First-principles data

amorphous SiO2 with a surface OH concentration of 4.1 per nm², reaction O-H* + SiH3(NSi2H6) → O-SiH3* + disilazane (first ligand exchange), 1.45 nm² cell | ωB97M-V//r2SCAN+rVV10 (remark: r2SCAN+rVV10 missed its lab check on barriers; one patch of a glass that a learned potential made) | activation energy from the adsorbed state: 0.66 eV | apparent activation energy (TS relative to the separated reactants): -0.07 eV | E_a,rev (from adsorbed products): 1.03 eV | overall barrier height, largest energy difference between any state and a later, higher one, counting desorption: 0.66 eV
otherwise H-terminated Si(001)-(2×1) with rebonded SB steps, reaction Si2H6(g) → Si2H5* + H* (dissociative adsorption) at the two atoms of the upper terrace's last dimer (bare Si and bare Si), 4.73 nm² cell | r2SCAN+rVV10 (remark: this method missed its lab check on barriers; a bare dimer is flat rather than buckled in some state) | activation energy from the adsorbed state: 0.12 eV | apparent activation energy (TS relative to the separated reactants): -0.24 eV | energy barrier of the reverse step: 2.14 eV | energetic span δE, max(E_j − E_i) with state j after state i: 0.12 eV